Sr3IrZn3 in Imm2 | r2SCAN | density 5.60 g/cm³ | energy above competing phases 18 meV/atom | cohesive energy 2.70 eV/atom | states at Fermi level 0.53 per eV per atom
NiGe(BO3)2 in No. 148 | r2SCAN+U | energy of formation -2.17 eV per atom
Sr2Au3Ge5 in No. 72, (120) surface plane | r2SCAN | work function 3.85 eV
CaNi2P2 in No. 139 | r2SCAN+rVV10 | volume 14.0 Å³ per atom
Ni2VGa in Fm-3m | r2SCAN | elongation of the equilibrium shape 1 | flatness of the equilibrium shape 1 | mean surface energy of the equilibrium shape 2.074 J/m² | formation energy of a 5 nm particle -0.111 eV per atom | sphericity of the equilibrium shape 0.95
La2MgNi9 in No. 160, (01-15) surface plane | r2SCAN | surface energy 1.57 J/m²
Ho3CoO6 in No. 36 | r2SCAN+U | volume 13.0 Å³ per atom
Chevrel-phase Mo3Se4, (10-11) surface plane | RPBE (remark: on (10−11), next to Mo) | barrier to splitting gaseous CO2 in RPBE 2.055 eV | transition-state energy for splitting CO2 in RPBE 2.05 eV | energy of CO2's fragments side by side in RPBE 1.50 eV